DFT results

Q: What does r2SCAN+rVV10 give for SiF4 on a free-standing WSe2 monolayer (0.66 intact molecules per nm²)?
A: The deformation energy of the surface is 0.00 eV, the deformation energy of the adsorbate is 0.00 eV, the interaction energy of the deformed adsorbate and surface is -0.25 eV, the nonlocal dispersion term of the adsorption energy is -0.17 eV, the zero-point energy change on adsorption is 0.01 eV and the highest harmonic wavenumber of the adsorbate is 1017 cm-1.

Task: estimate the HSE06-D3(BJ)//r2SCAN+rVV10 result for the reaction Cu* + Htfac(g) → Cu(tfac)* + H* (on O) (tfac = trifluoroacetylacetonate) at a top Cu atom (originally bonded to 1 O) on clean Cu2O(111) (1.24 nm² slab cell) (remark: not checked against measurements).
Answer: reaction energy of the ligand's uptake -1.47 eV

Task: estimate the LAK on r2SCAN geometries result for an In atom (bonded to 6 O at 2.07 to 2.62 Å) in a-InGaZnO (In:Ga:Zn = 3:1:2) (sample 6, generated by quenching, no defect introduced) (remark: such values missed their lab check, which had only other elements; a learned potential made the glass).
Answer: quadrupole coupling C_Q of ¹¹⁵In -209 MHz

Task: estimate the B2GP-PLYP-D3(BJ)//ωB97X-D3(BJ) result for the gas-phase dissociative ionization e⁻ + PMe2(OSiMe3) → PMe(OSiMe3)⁺ + CH3 + 2 e⁻ (remark: not checked against measurements).
Answer: thermochemical threshold energy at 0 K 9.78 eV